With r²SCAN+rVV10, we obtain for a (100)-oriented surface of NbTiN2 (P4/mmm) an E_surf of 2.28 J m⁻². With DFT (r2SCAN), we obtain for a (211)-oriented surface of TlDy (Pm-3m) an E_surf of 0.94 J m⁻². With DFT (r2SCAN), we obtain for a (010)-oriented surface of Nb3C2 (Fddd) an E_surf of 2.18 J m⁻². Calculations on a (111)-oriented surface of Sc2ZnS4 thiospinel with r²SCAN+rVV10 yield an E_surf of 0.97 J m⁻². With DFT (r2SCAN), we obtain for the (101) surface of Mg2Nb5O9 (P4/mmm) (remark: perhaps lowered by a distortion) an E_surf of 0.49 J m⁻². With DFT (r2SCAN), we obtain for a (010)-oriented surface of MnY2SbO7 (Imma) an E_surf of 1.04 J m⁻². Calculations on a (100)-oriented surface of spinel Cr2MgO4 with r²SCAN+U+rVV10 (remark: may be polar) yield an E_surf of 2.26 J m⁻². With DFT (r2SCAN), we obtain for a (100)-oriented surface of A15 OsNb3 an E_surf of 2.83 J m⁻². With DFT (r2SCAN), we obtain for a (110)-oriented surface of Pt7Rh16Mn (Cm) an E_surf of 2.42 J m⁻². With DFT (r2SCAN), we obtain for a (-131)-oriented surface of Zn15Mg8CaS24 (P1) an E_surf of 0.53 J m⁻². With DFT (r2SCAN), we obtain for a (001)-oriented surface of In2Mg6Sr (P4/mmm) an E_surf of 0.74 J m⁻². Calculations on a (110)-oriented surface of Ga2Th3 (P4/mbm) with DFT (r2SCAN) yield an E_surf of 1.37 J m⁻². Calculations on a (111)-oriented surface of NaSbI4 (C2/m) with r²SCAN+rVV10 yield an E_surf of 0.20 J m⁻². Calculations on the (121) surface of MgNi4O8 (Imm2) with r²SCAN+U (remark: may be polar) yield an E_surf of 1.03 J m⁻². With DFT (r2SCAN), we obtain for a (100)-oriented surface of Cu9CaSi2 (I4_1/amd) an E_surf of 1.47 J m⁻². Calculations on a (110)-oriented surface of Zn3NiTi8 (P4/mmm) (no spin) with DFT (r2SCAN) yield an E_surf of 2.10 J m⁻². Calculations on a (100)-oriented surface of IrSr2O5 (Pnma) with DFT (r2SCAN) yield an E_surf of 0.82 J m⁻². With DFT (r2SCAN), we obtain for the (331) surface of zinc-blende GaP (F-43m) (remark: may be polar) an E_surf of 1.23 J m⁻². Experiment gives GaP (zinc-blende, F-43m) a surface energy of 1.9 J/m² ((110) face). Calculations on the (211) surface of Fe5Al3 (Im-3m) with DFT (r2SCAN) (remark: perhaps lowered by a distortion) yield an E_surf of 2.01 J m⁻². With DFT (r2SCAN), we obtain for a (001)-oriented surface of orthorhombic Sr2Si an E_surf of 0.58 J m⁻². With r²SCAN+rVV10, we obtain for a (100)-oriented surface of Y8C3O2 (C2/m) an E_surf of 1.24 J m⁻². With DFT (r2SCAN), we obtain for a (120)-oriented surface of AlZnON (Pmc2_1) an E_surf of 1.92 J m⁻². Calculations on a (-311)-oriented surface of Zr15PbO32 (P1) with DFT (r2SCAN) yield an E_surf of 1.34 J m⁻². With DFT (r2SCAN), we obtain for the (20-21) surface of HoRhSn (P-62m) an E_surf of 1.32 J m⁻².